PBEsol run on Cu2STe (R3m) finished: density of states within about 0.2 eV of the Fermi level = 0.686 states/eV per atom
HISS run on MgGa5 (R32) finished: density of states within about 0.2 eV of the Fermi level = 0.326 states/eV per atom
optB88-vdW run on Ag2Au (Cmcm), same cell size and shape as Ag2In finished: density of states within about 0.2 eV of the Fermi level = 0.291 states/eV per atom
PBEsol+SOC run on Ti2Si (Immm) finished: density of states within about 0.2 eV of the Fermi level = 0.745 states/eV per atom, mean Fermi velocity = 2.651 10⁵ m/s
r2SCAN run on D022 vanadium trialuminide (I4/mmm) finished: density of states within about 0.2 eV of the Fermi level = 0.214 states/eV per atom, mean Fermi velocity = 2.030 10⁵ m/s
LAK run on Sc3RuAg2 (P4/mmm), +1% uniaxial strain parallel to [001] finished: density of states within about 0.2 eV of the Fermi level = 0.640 states/eV per atom, energy relative to the unstrained cell = 0.556 meV/atom, uniaxial stress, positive in tension = 0.701 GPa
HSE06 run on Ti2HfN3 (Immm) finished: density of states within about 0.2 eV of the Fermi level = 0.315 states/eV per atom, shear modulus (Hill average) = 181.2 GPa, Young's modulus (Hill average) = 449.7 GPa, Poisson's ratio (Hill average) = 0.241, longitudinal speed of sound in a polycrystal = 7.849 km/s, transverse speed of sound in a polycrystal = 4.586 km/s
HSE06 run on CaLa2Mg (P4/mmm), same cell size and shape as CaLa2Zn finished: density of states within about 0.2 eV of the Fermi level = 0.627 states/eV per atom, mean Fermi velocity = 3.657 10⁵ m/s
r2SCAN-L run on LaY2NC2 (P-3m1), +1% (0001) biaxial strain finished: density of states within about 0.2 eV of the Fermi level = 1.074 states/eV per atom, energy relative to the unstrained cell = 2.616 meV/atom, mean in-plane stress, positive in tension = 2.281 GPa
PBEsol run on BaCuGe3 (I4mm) finished: density of states within about 0.2 eV of the Fermi level = 0.206 states/eV per atom, shear modulus (Hill average) = 40.51 GPa, Young's modulus (Hill average) = 101.9 GPa, elastic constant C11 = 109.1 GPa, elastic constant C12 = 61.59 GPa, elastic constant C13 = 43.80 GPa
BEEF-vdW run on CaLiZrIn (F-43m) finished: density of states within about 0.2 eV of the Fermi level = 0.838 states/eV per atom, mean Fermi velocity = 2.219 10⁵ m/s, shear modulus (Hill average) = 28.71 GPa, Young's modulus (Hill average) = 71.45 GPa, elastic constant C11 = 70.36 GPa, elastic constant C12 = 34.63 GPa
r2SCAN+rVV10 run on LaCuRhGe2 (I-4m2) finished: density of states within about 0.2 eV of the Fermi level = 0.658 states/eV per atom
MS-B86bl run on famatinite-type Cu3AsSe4, [110]–[001] shear strain: +1.5% finished: density of states within about 0.2 eV of the Fermi level = 0.263 states/eV per atom
HISS run on NbWSSe3 (P3m1), at 2 GPa finished: density of states within about 0.2 eV of the Fermi level = 0.351 states/eV per atom
HISS+SOC run on Cu4SSeTe2 (P3m1), +2% (10-10) biaxial strain finished: density of states within about 0.2 eV of the Fermi level = 0.560 states/eV per atom
rVV10 run on TaZn2 (Immm), same cell size and shape as TaPd2 finished: density of states within about 0.2 eV of the Fermi level = 0.983 states/eV per atom, mean Fermi velocity = 3.184 10⁵ m/s